DFT results

HCl (one molecule) on free-standing h-BN monolayer with a mono-H-terminated 13-atom pore (the three rings about one B, 9 rim atoms) / HSE06-D3(BJ) on r²SCAN+rVV10 geometries (remark: r2SCAN+rVV10 missed its lab check on the few such cases measured; partly strain, at r2SCAN+rVV10's lattice constant) / penetration barrier relative to the physisorption minimum 0.132 eV